Within HSE06 hybrid DFT, YSbTe (I4/mmm) is found to have a theoretical band gap in the presence of spin-orbit coupling of 0.00 eV.
Y4PtSeS2 (No. 10) was studied in r2SCAN meta-GGA, where its worst-axis resistivity scaling figure of merit ρ0 × λ equals 27.2 ×10⁻¹⁶ Ω m².
Zr4RhAg intermetallic (No. 65) was studied in r2SCAN meta-GGA, where its imaginary dielectric function ε2 (interband only) at 0.5 eV equals 67, its imaginary dielectric function ε2 (interband only) at 0.75 eV equals 58, its imaginary dielectric function ε2 (interband only) at 1 eV equals 47, its imaginary dielectric function ε2 (interband only) at 1.25 eV equals 37, its imaginary dielectric function ε2 (interband only) at 1.5 eV equals 34 and its imaginary dielectric function ε2 (interband only) at 2 eV equals 28.
calcium germanide (Ca3Ge5) (No. 189) was studied in r2SCAN meta-GGA (remark: metallic, and in good metals electrons carry most of the heat), where its B/G ratio equals 1.34, its compressional wave velocity equals 4.64 km/s, its transverse speed of sound equals 2.84 km/s, its Debye sound velocity vD equals 3.13 km/s, its T_Debye equals 326 K and its minimum lattice thermal conductivity κ_min equals 0.70 W/m-K.